DFT results

formula  case  functional  remark  reaction energy for dissociation at 0 K [eV]
the gas-phase dissociation Mn2(CO)10⁻ → Mn(CO)5⁻ + Mn(CO)5  -  ωB97M-V//ωB97X-D3(BJ)  not checked against measurements; the double hybrid and the other functionals disagree  0.85
gas-phase dissociation CMe4⁺ → tBu + CH3⁺  parent molecule: neopentane  ωB97M-V//ωB97X-D3(BJ)  not checked against measurements  3.47
gas-phase dissociation CF3CH=CHF⁺ → CF3 + CHF=CH⁺ (rearranged)  parent molecule: (E)-1,3,3,3-tetrafluoropropene  ωB97M-V//ωB97X-D3(BJ)  not checked against measurements  2.68
gas-phase dissociation HfBr(NMe2)⁻ → HfBr + NMe2⁻  -  ωB97M-V//ωB97X-D3(BJ)  not checked against measurements  4.24
gas-phase cleavage of CF₃CH₂OH⁺ into CF₃ and CH₂OH with charge retention on CH₂OH  parent molecule: 2,2,2-trifluoroethanol  ωB97M-V//ωB97X-D3(BJ)  not checked against measurements  0.64
the gas-phase dissociation CoCl2(SMe2)⁺ → CoCl(SMe2)⁺ + Cl  -  ωB97M-V//ωB97X-D3(BJ)  not checked against measurements; a ground state's spin is unsure  1.84
reaction TaHCl₂⁺(g) → TaHCl(g) + Cl⁺(g)  -  ωB97M-V//ωB97X-D3(BJ)  not checked against measurements; a ground state's spin is unsure  10.45
the gas-phase dissociation BaH⁺ → Ba⁺ + H  -  ωB97M-V//ωB97X-D3(BJ)  not checked against measurements  2.58